Computed values

* Nd4Si3S12 [#161]: r2SCAN meta-GGA bulk over shear modulus 2.98, longitudinal sound speed 4.60 km/s, transverse sound speed 2.21 km/s, mean sound speed 2.49 km/s, Debye temperature 263 K, minimum lattice thermal conductivity 0.63 W/(m K)
* W2AgCaO8 [#2]: r2SCAN meta-GGA bulk over shear modulus 1.93, longitudinal sound speed 4.47 km/s, transverse sound speed 2.47 km/s, mean sound speed 2.76 km/s, Debye temperature 349 K, minimum lattice thermal conductivity 0.95 W/(m K)